Calculations on cubic Fe3AlH (iron aluminum hydride) (Pm-3m, #221) with DFT-PBEsol yield a density of states within about 0.4 eV of the Fermi energy of 0.770 states/eV per atom, a spin polarization near E_F of -63.75 % and a largest local magnetic moment (spin contribution) of 2.062 μB.

With DFT-PBE, we obtain for P(O) (site 3 of 4) in orthorhombic Re2MoO9 (rhenium molybdenum oxide) (Cmmm, #65) (1 in 18) a density of states within about 0.4 eV of the Fermi energy of 0.364 states/eV per atom.

Calculations on β-Zr with DFT-PBE yield a density of states within about 0.4 eV of the Fermi energy of 1.890 states/eV per atom, a polarization-averaged intraband plasma energy of 6.382 eV and a (ρλ)_avg over directions of 5.655 10⁻¹⁶ Ω m².

Calculations on Sn(Nb) in trigonal Ta2NbC3 (tantalum niobium carbide) (P-3m1, #164) (1 in 4) with r²SCAN+SOC yield a density of states within about 0.4 eV of the Fermi energy of 0.322 states/eV per atom.

Calculations on LaMo6S8 (R-3) with vdW-DF-C09 (remark: doubtful) yield a density of states within about 0.4 eV of the Fermi energy of 0.302 states/eV per atom.

With DFT-PBEsol, we obtain for InGaTe2 (R-3m) a density of states within about 0.4 eV of the Fermi energy of 0.418 states/eV per atom.

With DFT-PBEsol, we obtain for orthorhombic PbAu4SiP4 (Amm2, #38) a density of states within about 0.4 eV of the Fermi energy of 0.288 states/eV per atom.

Calculations on a neutral Nb vacancy (next to 4 As and 2 P) in Nb2AsP (Imm2) (under +2% of biaxial strain in the (001) plane ({001} on the underlying tetragonal axes), 36-atom cell) with DFT-PBEsol yield a density of states within about 0.4 eV of the Fermi energy of 0.448 states/eV per atom.

Calculations on cubic intermetallic Co3Au (Pm-3m, #221) with DFT-PBEsol yield a density of states within about 0.4 eV of the Fermi energy of 1.159 states/eV per atom, a spin polarization near E_F of -77.09 % and a largest local magnetic moment (spin contribution) of 1.718 μB.

Calculations on P(N) in rock-salt HfN (Fm-3m, #225) (1 in 16) with DFT (LDA) yield a density of states within about 0.4 eV of the Fermi energy of 0.295 states/eV per atom.

With DFT (LDA), we obtain for a neutral H interstitial in Zr2NbMoN4 (Pmm2) (32-atom cell) a density of states within about 0.4 eV of the Fermi energy of 0.341 states/eV per atom.

With DFT-PBE, we obtain for S(Mo)^0 in hexagonal ZrMoS4 (zirconium molybdenum sulfide) (P-6m2, #187) (24-atom cell) (remark: doubtful: the average over energy may be far from the value at the Fermi level itself, and can even change the other way) a density of states within about 0.4 eV of the Fermi energy of 0.357 states/eV per atom.

Calculations on Ba(Cs) in tetragonal Fe2CsSiAs (I4mm, #107) (1 in 5) with DFT-PBEsol yield a density of states within about 0.4 eV of the Fermi energy of 0.837 states/eV per atom, a spin polarization near E_F of -60.75 %, a net μ_spin per cell of 11.09 μB and a largest local magnetic moment (spin contribution) of 1.413 μB.

Calculations on Bi(Hf) in trigonal HfTi2CN2 (P-3m1, #164) (1 in 4) with DFT-PBEsol yield a density of states within about 0.4 eV of the Fermi energy of 0.290 states/eV per atom.

With DFT-r2SCAN, we obtain for Pb(Cu) in rhombohedral CuGaTe2 (copper gallium telluride) (R3m, #160) (1 in 7) a density of states within about 0.4 eV of the Fermi energy of 0.225 states/eV per atom.

Calculations on Si3CGe2 (Cm) with r²SCAN+D3(BJ)-ATM yield a density of states within about 0.4 eV of the Fermi energy of 0.059 states/eV per atom.